Simulation summary

- B + Pb system (two neutral atoms in free space), lowest electronic state found, relative to the separated-atom limit: scalar-relativistic PBE0 (remark: not checked against measurements; lacks spin-orbit coupling, which matters here) energy relative to the separated atoms at R = 1.4 Å 8.893 eV, energy relative to the separated atoms at R = 1.5 Å 4.939 eV, energy relative to the separated atoms at R = 1.6 Å 2.299 eV, energy relative to the separated atoms at R = 1.8 Å -0.694 eV, energy relative to the separated atoms at R = 2 Å -2.164 eV
- gas-phase reaction InEtCl2 → InCl2 + Et: r2SCAN-D4//PBE0-D3(BJ) (remark: not checked against measurements) bond strength as the dissociation enthalpy at T = 298 K 216.1 kJ mol⁻¹
- Al(CH3)2Cl adspecies on the Al termination of Al3Ti(110): detailed balance with unit sticking on optB88-vdW//rev-vdW-DF2 (remark: the same calculation in rev-vdW-DF2 missed its lab check on binding energies; an adsorbate has partly split; some starts fell apart, so it may be short-lived) log10(k_des/s⁻¹) at 200 °C 6.8, log10(k_des/s⁻¹) at 300 °C 8.5, log10(k_des/s⁻¹) at 400 °C 9.7
- amorphous oxide with a metal composition of In:Ga:Zn = 1:4:1, Ga atom (bonded to 4 O; 3.92 Å from the defect) at an O vacancy holding two H (charge +2; as one H on metal and a hydroxyl; the missing O was bonded to 1 In and 2 Ga; nearest metals Ga at 1.6 Å, Ga at 2.0 Å, In at 2.6 Å, Ga at 3.2 Å and Ga at 3.3 Å): HSE06 on r2SCAN geometries (remark: such values missed their lab check; a learned potential made the glass) ⁷¹Ga C_Q 11.7 MHz
- Ir_5 on O-terminated TiN(111), O filling every site of the next N layer, lowest-energy 3D or upright configuration: r2SCAN+rVV10 (remark: an idealized termination) shortest Ir-Ir bond length in the cluster 2.33 Å, minimum distance to surface O atoms 2.07 Å, sum of the Bader charges of the cluster atoms 0.84 e, μ_spin(cluster), Hirshfeld 3.2 μ_B, adhesion energy relative to the free cluster frozen in its supported geometry (positive = bound) 4.27 eV
- gaseous WO2, name: tungsten dioxide: ωB97X-D3(BJ) tungsten–oxygen distance (centre to ligand) 1.682 Å, oxygen–tungsten–oxygen angle 107 °
- monoclinic Ga2O3, Ca-on-Ga substitution, octahedral Ga site, -1 charge state, free-carrier scattering neglected, defect concentration 1×10²⁰ cm⁻³: HSE06 (partly with r2SCAN force constants) + T-matrix and Boltzmann transport (remark: the same calculation in r2SCAN missed its lab check on dopants that give free carriers; the defect's scattering is probably a little low) mode-averaged phonon-defect scattering rate at 1.5 THz with only the interatomic force constants (IFCs) perturbed 1.2 ns⁻¹, mode-averaged phonon-defect scattering rate at 2 THz with only the interatomic force constants (IFCs) perturbed 5.1 ns⁻¹, mode-averaged phonon-defect scattering rate at 3 THz with only the interatomic force constants (IFCs) perturbed 51 ns⁻¹, mode-averaged phonon-defect scattering rate at 4 THz with only the interatomic force constants (IFCs) perturbed 56 ns⁻¹, mode-averaged phonon-defect scattering rate at 6 THz with only the interatomic force constants (IFCs) perturbed 47 ns⁻¹
- clean Si(111)-2×2 with adatoms, band of the antisymmetric Si-H stretch of SiH3 bonded to Si (4 modes per cell) at the reacting site after the step Si2H6(g) → SiH3* + SiH3* (at an adatom and the nearest rest atom (bare Si and bare Si)), A_cell = 1.5 nm²: r2SCAN+rVV10 (remark: the product may have lower forms) ⟨d⟩ of the stretching bonds 1.486 Å, Cartesian force constant of the bonded pair projected onto the bond axis 16.6 eV/Å²
- IrAl (Pm-3m, cubic), N atoms randomly occupying interstitial sites, 2.8 per 100 lattice sites, initial site selected by a machine-learning potential: PBEsol (remark: the interstitials may not be on their most stable site; many interstitials left their starting site) crystallographic density Dx 13.4 g/cm3, volume change relative to the perfect crystal with the same number of lattice sites (uncertainty at least 0.5 percentage points) 2.2 %
- oxygen vacancy with incorporated hydrogen near the interface between amorphous SiO2 and the amorphous InGaZnO4 beneath it, z = 3.3 Å into amorphous InGaZnO4, with z = 0 at interface 1: HSE06 (remark: one site in one model; the passivant doesn't stay bonded at the defect; its depth differs with its charge) spin-only total magnetic moment of the supercell, charge state +3 0.00 μ_B, shortest bond distance from the H atom, to a neighbouring O, charge state +3 0.971 Å, partial charge of the hydrogen atom from intrinsic atomic orbitals, charge state +3 0.41 e
- dissociative electron capture by gaseous C2H6 to give C2H5 + H⁻, parent molecule: ethane: r2SCAN-D4//ωB97X-D3(BJ) (remark: not checked against measurements) 0 K thermochemical threshold energy 3.37 eV
- the gas-phase dissociative ionization e⁻ + W(vinyl)Cl5 → W(vinyl)Cl4 + Cl⁺ + 2 e⁻: B2GP-PLYP-D3(BJ)//ωB97X-D3(BJ) (remark: not checked against measurements) 0 K thermochemical threshold energy 14.93 eV
- CH3F* on tetragonal MoSi2(110) (Mo/Si termination): detailed balance with unit sticking on r2SCAN+rVV10//rev-vdW-DF2 (remark: the same calculation in rev-vdW-DF2 missed its lab check on binding energies) log10(k_des/s⁻¹) at 200 °C 10.1, log10(k_des/s⁻¹) at 300 °C 10.8, log10(k_des/s⁻¹) at 400 °C 11.3
- model native oxide of W: a-WO3, 4.1 OH nm⁻², reaction O-H* + RuO4 → O* and (RuO4·H)*, 1.46 nm² periodic slab, gas held at 10 Pa: transition-state theory on optB88-vdW//r2SCAN+rVV10 (remark: r2SCAN+rVV10 missed its lab check on sticking probabilities; one patch of a glass that a learned potential made; with estimated vibrations) lg(k/s⁻¹) for the reaction starting from the adsorbed state, 250 °C -0.3
- freestanding (001)-oriented antipolar Pbca ZrO2 thin film with a thickness of 6 cation layers, clean surfaces, biaxial strain ε = -3%, indices of the 10.1 × 5.3 × 5.1 Å bulk cell: one-shot HSE06 on r2SCAN+rVV10 orbitals and geometries (remark: not checked against measurements; the k-mesh can miss a band edge) EA (bulk band edge, mean of both faces) 2.39 eV
- zinc-blende AlAs, H interstitial, defect charge -1, concentration 1e20 cm⁻³, carrier-phonon scattering not included: r2SCAN + T-matrix and Boltzmann transport (remark: this method missed its lab check on dopants that give free carriers; the defect's scattering is probably a little low) κL (300 K, massless defect, IFC perturbation only) 44.5 W m-1 K-1
- aqueous conversion of [Ba(HO2)(H2O)8]⁺ (capped square antiprismatic, singlet, ligand bound by 1 O, protonated at O) to [Ba(HO2)(H2O)7]⁺ (square antiprismatic, singlet, ligand bound by 1 O, protonated at O), balanced by liquid water; ligand, in any protonation state: peroxide: LC-ωPBE-D3(BJ)/SMD//B3LYP-D4 with no outer waters (remark: not checked against measurements) ΔG°(25 °C) -8.0 kJ mol⁻¹
- c-Ge (Fd-3m) at a substitutional Sb doping level of 2.0×10²⁰ cm⁻³ (atomic fraction 0.463%), periodically repeated neutral dopants, lattice constants fixed at the undoped r2SCAN values, no SOC, L-point conduction band edge: TASK on r2SCAN geometries (remark: the same calculation in HSE06 missed its lab check; the sampled k-points may miss some valleys) absorption-edge blueshift for the pristine host with as many added electrons and a uniform compensating background 0.296 eV, optical effective mass of the undoped host with the same number of electrons added in a jellium background 0.140 m_0, Drude plasma frequency of the pristine host with the same electron concentration and a uniform compensating background 1.41 eV
- CoCp2 adsorbed on Ru(0001), with a quarter layer of O in hcp hollows (2×2), coverage 0.99 per nm², intact: r2SCAN+rVV10 d_min(C_ads-Ru_surf) 2.23 Å, d_min(H_ads-Ru_surf) 1.82 Å, largest Δr(C–H) upon adsorption 0.106 Å, largest Δr(Co–C) upon adsorption -0.097 Å, largest C-C bond length change upon adsorption 0.029 Å
- polar orthorhombic (Pca21) Hf0.5Zr0.5O2 with Ca on 3.12% of the cation sites and compensating vacancies on 1.56% of the O sites, (001) film at 0% biaxial strain, one quasi-random Zr16Hf15CaO63 cell: r2SCAN+rVV10 (remark: not checked against measurements) a-axis lattice constant 5.253 Å, unit-cell parameter b 5.045 Å, cell length c 5.084 Å
- amorphous oxide with a metal composition of In:Ga:Zn = 5:1:3, In atom (bonded to 6 O; 3.55 Å from the defect) at interstitial H (charge -1; as a hydroxyl; nearest metals Zn at 2.6 Å, In at 2.6 Å, Zn at 3.0 Å, In at 3.0 Å and In at 3.2 Å): r²SCAN (remark: such values missed their lab check, which had only other elements; a learned potential made the glass; it may ionize in a larger cell; metals trap two of the electrons, and in HSE06 such forms are almost never as stable as charge +1; includes a lasting rearrangement of the glass) nuclear quadrupole interaction constant C_Q(¹¹⁵In) -334 MHz, quadrupolar asymmetry parameter ηQ 0.46
- P21/c ZrO2 with 6.25% of the cations replaced by Si, lattice-matched to the polar phase's (001) plane under +3% biaxial strain, own minimum-energy orientation, cation disorder from a single Zr30Si2O64 SQS: r2SCAN+rVV10 (remark: not checked against measurements) calculated electronic band gap (counting any defect levels) 4.17 eV
- outward diffusion of O at the Si-terminated C54-TiSi2(111) surface, axes a < b < c, the most weakly bound atom of an adsorbed layer of 10.3 O atoms/nm² (7 per cell), with the others left on the surface, from its most stable site up to 2.15 Å deep to that on the surface: r2SCAN+rVV10 + harmonic transition-state theory on rescaled rev-vdW-DF2 geometries and vibrations (remark: not checked against measurements; the clean surface is partly reconstructed; metastable, as a structure with another adatom moved lies lower) common logarithm of the first-order rate constant (s⁻¹) at 200 °C -12.2, common logarithm of the first-order rate constant (s⁻¹) at 300 °C -7.8, common logarithm of the first-order rate constant (s⁻¹) at 400 °C -4.8
- cubic BN, P-on-B substitution, neutral point defects, number density 1·10²⁰ cm⁻³: PBEsol (partly with r2SCAN force constants) + T-matrix and Boltzmann transport (remark: the same calculation in r2SCAN missed its lab check; from a small supercell, whose images affect the defect strongly) mode-averaged phonon-defect scattering rate at 3 THz with only the interatomic force constants (IFCs) perturbed 0.32 ns⁻¹, mode-averaged phonon-defect scattering rate at 4 THz with only the interatomic force constants (IFCs) perturbed 1.1 ns⁻¹, mode-averaged phonon-defect scattering rate at 6 THz with only the interatomic force constants (IFCs) perturbed 9.6 ns⁻¹, mode-averaged phonon-defect scattering rate at 8 THz with only the interatomic force constants (IFCs) perturbed 97 ns⁻¹, mode-averaged phonon-defect scattering rate at 12 THz with only the interatomic force constants (IFCs) perturbed 75 ns⁻¹, mode-averaged phonon-defect scattering rate at 16 THz with only the interatomic force constants (IFCs) perturbed 110 ns⁻¹